Calculated properties

Within r2SCAN, Ca2CoCuN (space group P4/mmm) is found to have a shear modulus of 44.1 GPa, a Young's modulus of 111 GPa, a Poisson ratio of 0.26, a density of 4.12 g/cm³, a hydrostatic bulk modulus of 72.5 GPa and a universal anisotropy index of 1.5.
Within r2SCAN, V4Rh5Sb5 (space group I-4) is found to have a volume of 19 Å³ per atom.
Within r2SCAN, hexagonal BaCu<sub>2</sub>Ni<sub>3</sub> (space group P6/mmm) is found to have a computed band gap of 0.0 eV.
Within r2SCAN, Mg6ZnIn12 (space group R-3) is found to have an electrons per atom (filled shells, Zn 3d) of 10, a band centre from the Fermi level (filled shells, Zn 3d) of -7.69 eV, an electrons per atom (filled shells, In 5s) of 1.4, a band centre from the Fermi level (filled shells, In 5s) of -4.98 eV, an electrons per atom (filled shells, In 5p) of 2.2 and a band centre from the Fermi level (filled shells, In 5p) of -3.21 eV.